Computed values

- BaAsF (space group Cmcm, no. 63), biaxial ε_∥ = +1%, (001) plane: HSE06 (remark: doubtful) N(E) within ~0.2 eV of E_F 0.161 states/eV per atom
- CsBaBi (space group P4/nmm): GGA-PBEsol average volume per atom 52.6 Å^3/atom